{"compound": "interstitial oxygen near the 4H-SiC(1-100)/SiO2 interface", "system": "depth of 0.1 Å in amorphous SiO2 from interface 2, 3 Si neighbor(s) in charge state +2, 2 Si neighbor(s) in charge state -2", "method": "hybrid DFT (HSE06)", "remark": "one site in one model; includes a wider rearrangement of the stack; the defect moves or rebonds away from this site; its depth differs with its charge; this method missed its lab check; includes rebonding", "vertical +2-to-+1 level measured from the valence band maximum of 4H-SiC [eV]": 2.18, "reorganisation energy released in charge state +1 after vertical charge transition from +2 [eV]": 1.36, "vertical +1-to-+2 level measured from the valence band maximum of 4H-SiC [eV]": 0.07, "reorganisation energy released in charge state +2 after vertical charge transition from +1 [eV]": 0.75, "configuration-coordinate difference ΔQ between the +2 and +1 charge states [amu^½ Å]": 12.2}
{"compound": "interstitial C near the interface of Al2O3 on 4H-SiC(0001)", "system": "0.5 Å into the amorphous Al2O3 from interface 2, the C face, (000-1), of 4H-SiC against Al2O3, bonded to 1 C + 3 Si at charge +2, bonded to 2 Al + 1 C + 1 Si at charge -4", "method": "hybrid DFT (HSE06)", "remark": "one site in one model; a metastable level; includes a wider rearrangement of the stack; its depth differs with its charge; this method missed its lab check; includes rebonding", "vertical +2-to-+1 level measured from the valence band maximum of 4H-SiC [eV]": 2.97, "reorganisation energy released in charge state +1 after vertical charge transition from +2 [eV]": 1.84, "configuration-coordinate difference ΔQ between the +2 and +1 charge states [amu^½ Å]": 2.6}